Computed values

MACE-MPA-0 (machine-learned potential) gives Ta3Mn8Hg (space group P3m1) a bulk modulus of 194 GPa.
MACE-MPA-0 (machine-learned potential) gives Sc8Si (space group No. 139) (using the Hf8Si cell parameters) a bulk modulus of 75 GPa.
DFT-PBEsol gives PbCuO2 (space group No. 65) (using the CaCuO2 cell parameters) a bulk modulus of 227 GPa.
DFT-PBEsol gives Mo6SnSi (space group No. 123) a bulk modulus of 240 GPa.
SevenNet-l3i5+D3(BJ) (machine-learned potential) predicts that In6GaSb7 (space group No. 146) has a bulk modulus of 41 GPa.
MACE-MPA-0 (machine-learned potential) predicts that CuAg7 (space group Fm-3m) has a bulk modulus of 87 GPa.
EAM (force field) predicts that MgCo2 (space group Fd-3m) has a bulk modulus of 130 GPa.
rVV10 predicts that V2Pt2Se5Te3 (space group P3m1) has a bulk modulus of 45 GPa.
DFT-HSE06 predicts that LaZnGe (space group No. 194) (using the CaZnGe cell parameters) has a bulk modulus of 90 GPa.
PET-OMAD-S (machine-learned potential) predicts that Pt5InGe (space group No. 123) has a bulk modulus of 203 GPa.
r2SCAN+D3(BJ) gives SiF4 (space group I-43m) a bulk modulus of 10 GPa.
MACE-MPA-0 (machine-learned potential) predicts that Ti4CoPt (space group No. 123) has a bulk modulus of 173 GPa.
DFT-PBEsol predicts that Lu3Ru2Zn4 (space group C2/m) has a bulk modulus of 99 GPa.
DFT-r2SCAN gives Hg5ZnS2Te4 (space group P3m1) a bulk modulus of 45 GPa.
DFT-PBEsol predicts that Al4C2SSe (space group I-4) has a bulk modulus of 111 GPa.
DFT-r2SCAN predicts that HfFeRhIn (space group No. 216) (using the HfFeRhAl cell parameters) has a bulk modulus of 284 GPa.